Computed values

Q: What does Boltzmann equation in PET-MAD (on a structure that the potential relaxed and DFT didn't) give for La2O4TeTh (space group P4/mmm, tetragonal) (temperature: 300)?
A: The average phonon thermal conductivity at 300 K from Boltzmann transport with an ML potential is 6.80 W m⁻¹ K⁻¹, the κph at 300 K along the most thermally conductive direction, from the BTE using a machine learning potential (MLP) is 8.90 W m⁻¹ K⁻¹, the smallest eigenvalue of κ_lat (ML potential, phonon BTE, T = 300 K) is 2.80 W m⁻¹ K⁻¹, the lattice thermal conductivity anisotropy ratio κ_max/κ_min at 300 K (BTE, machine-learned potential) is 3.21, the isotopically pure mean κL at 300 K (MLIP, BTE) is 6.90 W m⁻¹ K⁻¹ and the mean frequency-normalised phonon linewidth at 300 K from MLIP-based Boltzmann transport is 1.9 %.

Q: What does Boltzmann equation in PET-MAD, on a structure that the potential relaxed and DFT didn't give for BeNaSb (space group P6_3/mmc, hexagonal) (temperature: 300, grain: 50)?
A: The average phonon thermal conductivity at 300 K from Boltzmann transport with an ML potential is 8.49 W m⁻¹ K⁻¹, the κph at 300 K along the most thermally conductive direction, from the BTE using a machine learning potential (MLP) is 11.86 W m⁻¹ K⁻¹, the smallest eigenvalue of κ_lat (ML potential, phonon BTE, T = 300 K) is 1.76 W m⁻¹ K⁻¹, the lattice thermal conductivity anisotropy ratio κ_max/κ_min at 300 K (BTE, machine-learned potential) is 6.75, the isotopically pure mean κL at 300 K (MLIP, BTE) is 8.58 W m⁻¹ K⁻¹ and the mean frequency-normalised phonon linewidth at 300 K from MLIP-based Boltzmann transport is 1.8 %.